r2SCAN+rVV10 predicts that La2PbSe4 (I-42d, no. 122) has a density of 7.04 g/cm³, an energy above competing phases of 9 meV/atom and a cohesive energy of 5.06 eV/atom. r2SCAN predicts that Hg2In2Li (Immm, no. 71) has a density of 9.36 g/cm³, an energy above competing phases of 22 meV/atom, a cohesive energy of 1.61 eV/atom and a states at Fermi level of 0.38 per eV per atom. In experiments on F2OTi (cubic, Pm-3m), the density is 3.09 g/cm³ (X-ray diffraction). rev-vdW-DF2 gives F2OTi (P4mm, no. 99) a density of 2.92 g/cm³. r2SCAN+rVV10 gives CaCl6LaLi (P3, no. 143) a density of 3.28 g/cm³, an energy above competing phases of 30 meV/atom and a cohesive energy of 4.42 eV/atom. r2SCAN predicts that Au4HgPbSb2 (Pm, no. 6) has a density of 12.02 g/cm³, an energy above competing phases of 50 meV/atom, a cohesive energy of 2.76 eV/atom and a states at Fermi level of 0.31 per eV per atom. As measured, GeK4P4S12 (monoclinic) has a density of 2.251 g/cm³ (single crystal, calculated from X-ray cell). r2SCAN+rVV10 predicts that GeK4P4S12 (C2/c, no. 15) has a density of 2.30 g/cm³, an energy above competing phases of -17 meV/atom and a cohesive energy of 3.60 eV/atom. r2SCAN gives BaCd2Pt2 (I4/mmm, no. 139) a density of 10.49 g/cm³, an energy above competing phases of -7 meV/atom, a cohesive energy of 3.75 eV/atom and a states at Fermi level of 0.39 per eV per atom. r2SCAN+rVV10 predicts that FO3SnTa (Cc, no. 9) has a density of 7.20 g/cm³, an energy above competing phases of 16 meV/atom and a cohesive energy of 6.19 eV/atom. r2SCAN+D4 predicts that AsSbZn (Pna2_1, no. 33) has a density of 5.41 g/cm³. r2SCAN+rVV10 predicts that F6Hg3Sn (P-1, no. 2) has a density of 8.08 g/cm³ and a cohesive energy of 3.06 eV/atom. r2SCAN+rVV10 gives BaCu (P6_3/mmc, no. 194) a density of 4.79 g/cm³, an energy above competing phases of -14 meV/atom, a cohesive energy of 3.20 eV/atom and a states at Fermi level of 0.51 per eV per atom. r2SCAN+rVV10 predicts that BiK (Pmma, no. 51) has a density of 5.96 g/cm³, an energy above competing phases of 22 meV/atom, a cohesive energy of 2.18 eV/atom and a states at Fermi level of 0.28 per eV per atom. PBEsol gives YbNiGeH (P4/nmm) a density of 9.42 g/cm³ and a states at Fermi level of 0.69 per eV per atom. r2SCAN predicts that K2MgO12V4 (P2_13, no. 198) has a density of 3.06 g/cm³, an energy above competing phases of 44 meV/atom and a cohesive energy of 5.52 eV/atom. r2SCAN+rVV10 predicts that Ag2BaS2 (P-3m1, no. 164) has a density of 5.86 g/cm³ and a cohesive energy of 4.00 eV/atom. When B4O7Sr (Pmn21) is measured, the density is 4.01 g/cm³ (orthorhombic, single crystal). r2SCAN predicts that B4O7Sr (Pmn2_1, no. 31) has a density of 4.01 g/cm³, an energy above competing phases of -24 meV/atom and a cohesive energy of 6.69 eV/atom. When DyIS (hexagonal) is measured, the density is 5.23 g/cm³ (X-ray density). r2SCAN+D4 gives DyIS (Pmmn, no. 59) a density of 5.15 g/cm³ and an energy above competing phases of -12 meV/atom. Experiment gives Rb (Im-3m) a cohesive energy of 81 kJ/mol. Experiment gives Rb (bcc, Im-3m) a density of 1.532 g/cm³ (293 K). r2SCAN+rVV10 gives Rb (P63/mmc) a density of 1.54 g/cm³, an energy above competing phases of 1 meV/atom, a cohesive energy of 0.83 eV/atom and a states at Fermi level of 0.87 per eV per atom. r2SCAN predicts that Co2CrO6 (P-31m) has a density of 5.68 g/cm³, a cohesive energy of 4.77 eV/atom and a states at Fermi level of 0.172 per eV per atom. Experimentally, O3SrTe (phase not stated) has a density of 4.82 g/cm³. r2SCAN predicts that O3SrTe (P2_1/c, no. 14) has a density of 5.03 g/cm³ and a cohesive energy of 4.61 eV/atom. As measured, As2CdSn (chalcopyrite, I-42d) has a density of 5.72 g/cm³. r2SCAN+rVV10 predicts that As2CdSn (R-3m, no. 166) has a density of 7.04 g/cm³, an energy above competing phases of 133 meV/atom, a cohesive energy of 2.78 eV/atom and a states at Fermi level of 0.54 per eV per atom. PBEsol predicts that BaCuSi (P-6m2, no. 187) has a density of 5.26 g/cm³ and a states at Fermi level of 0.75 per eV per atom. r2SCAN gives C2NZr3 (I4/mmm, no. 139) a density of 6.77 g/cm³, an energy above competing phases of 8 meV/atom, a cohesive energy of 7.54 eV/atom and a states at Fermi level of 0.20 per eV per atom. r2SCAN predicts that BaLiSn3 (Pnma, no. 62) has a density of 5.74 g/cm³, an energy above competing phases of 32 meV/atom, a cohesive energy of 3.20 eV/atom and a states at Fermi level of 0.25 per eV per atom. r2SCAN gives F2O3ScTa (Cc, no. 9) a density of 5.99 g/cm³, an energy above competing phases of 43 meV/atom and a cohesive energy of 6.78 eV/atom. r2SCAN+rVV10 gives Hg4Te3Se (P-43m) a density of 7.88 g/cm³, an energy above competing phases of 15 meV/atom, a cohesive energy of 1.82 eV/atom and a states at Fermi level of 0.01 per eV per atom. In the lab, NaS2Sb (β, NaCl type, high-temperature modification, Fm-3m) shows a density of 3.6 g/cm³ (X-ray density). optB86b-vdW predicts that NaS2Sb (Pm, no. 6) has a density of 3.64 g/cm³. r2SCAN+rVV10 predicts that CsBr3 (Pnma) has a density of 4.08 g/cm³, an energy above competing phases of -14 meV/atom and a cohesive energy of 2.41 eV/atom. r2SCAN gives TlAs2O6 (P-31m) a density of 6.75 g/cm³, an energy above competing phases of 56 meV/atom, a cohesive energy of 3.94 eV/atom and a states at Fermi level of 0.23 per eV per atom. r2SCAN+rVV10 gives Hg3Pd5 (Cmmm, no. 65) a density of 14.22 g/cm³, a cohesive energy of 3.30 eV/atom and a states at Fermi level of 0.29 per eV per atom. r2SCAN predicts that Li2Mg2HgCd5 (R-3m) has a density of 6.83 g/cm³, an energy above competing phases of 54 meV/atom, a cohesive energy of 1.39 eV/atom and a states at Fermi level of 0.28 per eV per atom. PBEsol gives Ti2CSb (P63/mmc) a density of 6.55 g/cm³ and a states at Fermi level of 0.64 per eV per atom.